Computed values

According to HSE06 with spin-orbit coupling, Sc₃AsTe₂ (C2/m) has a log₁₀ of the HSE06 free-electron density n (cm⁻³) at room temperature of 21.46. At the HSE06 with spin-orbit coupling level, BiSc₃Te₂ (Immm) shows a log₁₀ of the HSE06 free-electron density n (cm⁻³) at room temperature of 21.62.